tetragonal GeO (P4/nmm); r2SCAN+rVV10 (remark: doubtful: the cell is unstable against strain in DFT); elastic constant C11: 138.2 GPa; elastic constant C12: 147.6 GPa; elastic constant C13: 9.97 GPa; elastic constant C33: 53.50 GPa; elastic constant C44: 36.98 GPa
monoclinic Sc<sub>4</sub>GaN<sub>5</sub> (C2/m); PET-MAD-S 1.6+D3(BJ) (machine-learned potential); bulk modulus: 208 GPa
orthorhombic La<sub>2</sub>Ti<sub>2</sub>O<sub>7</sub> (Cmc2<sub>1</sub>), uniaxial strain ε = -2.4% along [010]; PBEsol; mean electron mass: 1.39 electron masses
In6AsSb5 (Pm); PBEsol; volume: 33.5 Å³ per atom
monoclinic IrPdNi2Si4 (Pm); PET-OMat-S (machine-learned potential); volume: 13.6 Å³ per atom
rhombohedral MgSiO<sub>3</sub> (R32); MACE-MPA-0 (machine-learned potential); energy of formation: -2.75 eV per atom [measured: MgSiO3 (enstatite, Pbca): formation enthalpy = -1546.8 kJ/mol (298 K)]
hexagonal Na3Sb (P63/mmc), -1.5% biaxial strain in the (0001) plane; PET-OMAD-S (machine-learned potential); lowest optical phonon at the zone centre (negative if imaginary): 47.24 cm⁻¹
tetragonal MoMnAl (I4mm); optB88-vdW; volume: 13.6 Å³ per atom
trigonal ZrW<sub>2</sub>N<sub>3</sub> (P-3m1); PBEsol; density of states within about 0.2 eV of the Fermi level: 0.428 states/eV per atom
tetragonal InAlSb<sub>2</sub> (I-42d); PET-MAD-S 1.6+D3(BJ) (machine-learned potential) (remark: without LO-TO splitting); top optical phonon: 315 cm⁻¹
GaAl2Sb3 (Imm2), +2.25% uniaxial strain along [010]; PBEsol; lattice constant a: 4.351 Å; lattice constant b: 13.34 Å; lattice constant c: 6.076 Å; density: 4.603 g/cm³; mean distance to the nearest neighbour: 2.664 Å; shortest distance from Al to its first shell of neighbours: 2.669 Å
rhombohedral Sn<sub>3</sub>SiO<sub>8</sub> (R-3); LDA; energy of formation: -2.14 eV per atom
hexagonal PbSi<sub>4</sub>C<sub>7</sub> (P-6), under 3 GPa; PBE+D3(BJ); volume: 12.6 Å³ per atom
orthorhombic Sc<sub>2</sub>AuCdGe<sub>2</sub> (Pmm2); PBE (remark: doubtful: it includes the strain energy of another functional's geometry); energy of formation: -0.47 eV per atom
zinc blende FeN, (001) in-plane biaxial strain of +1.5%; r2SCAN (remark: without LO-TO splitting); top optical phonon: 654 cm⁻¹
NiAs-type FeTe, uniaxial strain ε = -1% along [0001]; LDA (remark: doubtful); energy relative to the unstrained cell: 0.684 meV/atom; uniaxial stress, positive in tension: -1.560 GPa